Simulation summary

Li2CeMgSe4 (P2/m) was studied in DFT (r2SCAN), where its calculated electronic band gap equals 0.91 eV.

Within r2SCAN+U, ZnMnGe2O6 (P21/c) is found to have a net magnetization of 0.00 μB/atom.

Within r2SCAN + spin-orbit coupling, Rb3Cu5O4 (P21/c) is found to have a valence-band spin splitting of 0.00 meV, a coefficient α of the SOC-induced valence-band spin splitting of 0.00 eV Å, a CB spin splitting of 0.00 meV and a conduction-band spin-splitting coefficient α of 0.00 eV Å.

Within r2SCAN+U, monoclinic Mn2Na3SbO6 (C2/m) is found to have a 2p orbital population per O atom (occupied states) of 5.2 and an O 2p-band center vs. VBM (occupied states) of -3.47 eV.